DFT results

| formula | space group | system | method | remark | principal ²⁷Al hyperfine value (smallest in size) [MHz] | principal ²⁷Al hyperfine value (middle in size) [MHz] | principal ²⁷Al hyperfine value (largest in size) [MHz] |
|---|---|---|---|---|---|---|---|
| w-aluminium nitride | - | Ni replacing Al (NiAl), charge 0, spin 3/2, about C3v symmetry, nucleus: Al with 4 N at 1.89 to 1.90 Å, 3.07 Å from the atom with the most spin, mean of 3 alike | HSE06 | the isotropic part lacks core polarization | 0.07 | -0.45 | 1.69 |
| theta-aluminum(III) oxide | C2/m | Si replacing Al (SiAl), charge 0, spin 1/2, on the Al site with 4 O at a mean 1.77 Å, about C1 symmetry, nucleus: Al with 4 O at 1.77 to 1.83 Å, 2.56 Å from the atom with the most spin | HSE06 | this charge is never the stable one; the isotropic part lacks core polarization | 129 | 129 | 175 |